HSE06 hybrid DFT run on K [Fm3̄m], at the r2SCAN equilibrium geometry finished: ρ₀λ product (constant mean free path approximation) = 23.0 ×10⁻¹⁶ Ω m²
rev-vdW-DF2 run on the reaction CH2CHCH2* + O* → CH2CCH2* + OH* on Mo(321) finished: d(C–H) at the transition state for the bond being cleaved = 1.55 Å, H-O separation at the saddle point for the nascent bond = 1.24 Å, magnitude of the imaginary vibrational wavenumber at the saddle point, slab kept rigid = 1557 cm-1, net QTAIM charge on the adsorbate in the transition state = -1.82 e, ZPVE correction to the forward barrier height = -0.19 eV
ωB97M-V//ωB97X-D3(BJ) run on CrBr + Br⁻ channel of DEA to gaseous CrBr₂ (remark: not checked against measurements) finished: thermochemical threshold at 0 K = -0.14 eV
a collision-limit estimate on PBE0-D3(BJ) run on gas-phase reaction Si2Cl6 → Si(SiCl3)Cl2 + Cl (remark: not checked against measurements) finished: log₁₀ of the upper-bound high-pressure-limit rate coefficient in s⁻¹ at 200 °C = -30.1, log₁₀ of the upper-bound high-pressure-limit rate coefficient in s⁻¹ at 300 °C = -21.7, log₁₀ of the upper-bound high-pressure-limit rate coefficient in s⁻¹ at 400 °C = -15.8
r2SCAN+rVV10 run on iPrOH adsorbed on Ir(111), with a quarter layer of O in fcc hollows (2×2), coverage 0.98 per nm², intact finished: adsorption-induced deformation energy of the surface = 0.07 eV, ΔE_def of the adsorbate = 0.08 eV, interaction term of the adsorption energy, with adsorbate and surface in their deformed geometries = -1.38 eV, non-local dispersion part of the adsorption energy = -0.42 eV
DD-r2SCAN run on monoclinic HfO2 [P21/c], S on O's site, in its lowest form at each charge (remark: the supercell may bias an open shell's anisotropy; not checked against measurements) finished: ∂E^f/∂ε_biax, (001) plane, tensile ε > 0, q = -1, EF = VBM = -310 meV/%, dE^f/dε under [100] uniaxial tension, charge state -1, EF = EV = -78 meV/%
ωB97M-V//ωB97X-D3(BJ) run on gaseous BHBr, name: bromohydridoboron (remark: not checked against measurements) finished: ionization energy without geometry relaxation = 8.47 eV, E(neutral) − E(anion) with both at the neutral equilibrium geometry = 0.36 eV, electron affinity (adiabatic) = 0.95 eV, anion vertical electron detachment energy (VEDE) = 1.65 eV
PBE0-D3(BJ)/SMD//B3LYP-D4 run on hydrolytic Si–O scission by H₃O⁺(aq) in Si(OH)₃-OPO(OH)₂ (PSG cluster model), 3 additional explicit water molecules, 1 M etchant, associative mechanism (remark: this method missed its lab check; probably too high, as the hydronium must stay beside the bond) finished: Gibbs free energy barrier at 25 °C (largest rise from the reactants or any preceding minimum) = 52.8 kJ/mol, log10 of the per-bond transition state theory rate in s⁻¹ at 25 °C in 1 M etchant = 3.5
transition-state theory on r2SCAN+rVV10 run on W self-adatom on W(110) with 25 at.% Mg in the outermost layer (remark: not checked against measurements; the added element's arrangement is assumed) finished: surface-diffusion hop rate per path, lowest-barrier direction, 25 °C = 2.4e-34 s⁻¹, surface-diffusion hop rate per path, lowest-barrier direction, 100 °C = 5.1e-25 s⁻¹, surface-diffusion hop rate per path, lowest-barrier direction, 250 °C = 2.2e-14 s⁻¹, surface-diffusion hop rate per path, lowest-barrier direction, 400 °C = 1.7e-08 s⁻¹
CCSD(T)//ωB97X-D3(BJ) run on gas-phase ScCl₂I fragmenting into ScCl₂ and atomic iodine (remark: not checked against measurements) finished: bond dissociation energy (BDE) at 0 K = 3.93 eV
PBEsol (partly with r2SCAN force constants) + T-matrix and Boltzmann transport run on baddeleyite (ZrO₂), Al at the Zr position, charge state -1, free-carrier scattering neglected, defect concentration 1×10²⁰ cm⁻³, lattice parameters a < b < c (remark: the same calculation in r2SCAN missed its lab check on dopants that give free carriers; the defect's scattering is probably a little low; the host's anharmonic force constants fit less well than usual) finished: κL along a at 300 K = 9.25 W/(m·K), κL along b at 300 K = 10.9 W/(m·K), κph (⊥ ab, T = 300 K) = 8.30 W/(m·K)
scalar-relativistic r2SCAN run on isolated neutral Cl–Y atom pair, most stable electronic state found within the spin-unrestricted approach finished: net number of unpaired spins at a separation of 0.2 Å = 0.00, net number of unpaired spins at a separation of 0.25 Å = 0.00, net number of unpaired spins at a separation of 0.3 Å = 0.00, net number of unpaired spins at a separation of 0.35 Å = 0.00, net number of unpaired spins at a separation of 0.4 Å = 2, net number of unpaired spins at a separation of 0.45 Å = 0.00
r2SCAN meta-GGA run on a C dangling bond (backed by three Si) near the interface of SiO2 on the polar faces of 4H-SiC (model 4), 0.8 Å into the 4H-SiC from interface 2, the C face, (000-1), of 4H-SiC against SiO2, total charge 0, reaction: C• + H2 → C-H + H (remark: one path at one site in one model; only H's modes are counted; the same calculation in HSE06 missed its lab check) finished: ZPE correction to the forward barrier (H) = -0.128 eV, ΔE_ZPE‡ (forward, D) = -0.090 eV, zero-point correction to the reverse barrier with hydrogen = -0.090 eV, zero-point energy correction to the reverse barrier for deuterium = -0.064 eV, ZPE(final state) − ZPE(initial state), H isotope = -0.038 eV, reaction-energy shift from zero-point motion for ²H = -0.027 eV
rev-vdW-DF2 run on reaction RuCp2* → Ru(Cp)* + (Cp)* on Ru(0001) precovered with 7.5 H per nm², supercell area of 1.59 nm² (remark: this method missed its lab check on clean surfaces' barriers; DFT didn't follow the whole path) finished: energy barrier for the surface reaction from the adsorbed initial state = 1.43 eV, transition-state energy relative to the gas-phase reactant = 0.38 eV
optB86b-vdW run on bilayer α-In₂Se₃ with AbBcA BaCcB stacking (tetrahedral sides facing away from each other), stacking notation starts at the bottom, capitals mark anions (remark: not checked against measurements; a layer's own planes slip at some shifts, so it may keep its form only by symmetry) finished: computed energy gap = 0.53 eV
r2SCAN + T-matrix and Boltzmann transport run on 4H-SiC [P63mc], Mg on C's site, 4H polytype, quasi-cubic (k) C site, charge +2, 2 unpaired electrons, Mg relaxed off the site, no free-carrier scattering, 1e20 defects/cm³, averaged over directions (remark: this method missed its lab check on dopants that give free carriers; leaves out scattering by the defect's spin or reorientation; may not be converged in the phonon mesh) finished: κ_lat at 300 K with the defects modeled as pure mass disorder = 390 W/(m·K)
harmonic transition-state theory on r2SCAN+rVV10//rev-vdW-DF2 run on *Al(CH₃)ClI → *Al(CH₃)Cl + *I on theta-CuAl₂(001) (Al-terminated) (remark: the same calculation in rev-vdW-DF2 missed its lab check on barriers) finished: decadic logarithm of the forward rate coefficient in s⁻¹ at 200 °C = 10.6, decadic logarithm of the forward rate coefficient in s⁻¹ at 300 °C = 11.0, decadic logarithm of the forward rate coefficient in s⁻¹ at 400 °C = 11.3, log10 of the reverse reaction rate per site in s⁻¹ at unit coverages and 300 °C = 10.0, log₁₀ of the surface reaction probability per collision from the gas phase at 300 °C = 0.0
PBEsol on HSE06 geometries run on wurtzite ZnO, N–N defect pair (N_O–N_O), charge -1, spin 1/2, about Cs symmetry, nucleus: Zn with 1 N at 1.93 Å and 3 O at 2.00 to 2.02 Å, 1.93 Å from the atom with the most spin finished: zinc-67 nuclear quadrupole coupling constant (NQCC) = -17.8 MHz, spin density integrated over the atom's Voronoi cell = 0.009 electrons
PBE0-D3(BJ)//ωB97X-D3(BJ) run on gas-phase ion-pair formation e⁻ + AlCl2(NMe2) → AlCl(NMe2)⁺ + Cl⁻ + e⁻ (remark: not checked against measurements) finished: thermochemical threshold at 0 K = 8.64 eV
transition-state theory on optB88-vdW//r2SCAN+rVV10 run on amorphous SiO₂ surface bearing 4.1 OH groups per nm², reaction Mo(CO)6 → Mo(CO)5* + CO at a full inhibitor layer of acetic acid (bound by AcOH + OH* → C2H3O2* + H2O; 3.4 per nm²), at a gas pressure of 10 Pa, in a 1.45 nm² simulation cell (remark: not checked against measurements; one patch of a glass that a learned potential made; the slab has a lower form; with estimated vibrations) finished: log10 of the rate constant from the adsorbed state in s⁻¹ at 250 °C = -0.9
ωB97M-V//ωB97X-D3(BJ) run on H⁻ + C₂F dissociation channel of isolated C₂HF⁻, parent molecule: fluoroacetylene (remark: not checked against measurements; the ion is at best metastable) finished: dissociation energy at 0 K = 4.62 eV
r2SCAN+rVV10 run on clean NiAl(110) slab, surface Ni atom (bonded to H, 6 Al and 4 Ni, and to Ge of the adsorbate; level with the adsorbate-free surface's top heavy atom; one of 2 alike) beside reacted GeH4 (split into GeH3 (on Ni) and H (on Ni)), surface concentration Γ = 1.08 nm⁻² (remark: other products may be lower) finished: length of the Ni–H bond = 1.60 Å, d_min(Ni–Al) = 2.49 Å, Ni-Al bond length (max) = 2.57 Å, shortest Ni–Ni bond = 2.87 Å, Ni-Ni bond length (max) = 2.93 Å, r(Ni_surf–Ge_ads) = 2.43 Å
B2GP-PLYP-D3(BJ)//ωB97X-D3(BJ) run on the gas-phase dissociative ionization e⁻ + Sr(O2CH) → Sr⁺ + O2CH + 2 e⁻ (remark: not checked against measurements) finished: thermochemical threshold at 0 K = 10.51 eV
r2SCAN + Kubo-Greenwood on PBEsol geometries run on TiSi₂ [Fddd], randomly located titanium vacancy defects (V_Ti), concentration 19% on the titanium sublattice, 6.2 per 100 sites overall, frozen ions, orientationally averaged (remark: not checked against measurements) finished: ρ0 = 115 μΩ·cm, residual resistivity per unit defect concentration = 19 μΩ cm per % of sites